DFT results

compound; symmetry; method; remark; formation energy [eV per atom]
Li2H6SO3; Amm2; PBEsol+D3; doubtful: it includes the strain energy of another functional's geometry; -1.25
Zr4NiBi2; I4/mcm, tetragonal; DFT-PBEsol; -; -0.43
Zr3Ir2PdAl3; P-62m, hexagonal; DFT-r2SCAN; -; -0.96
YNiCuZn; R3m, rhombohedral; DFT-PBEsol; -; -0.31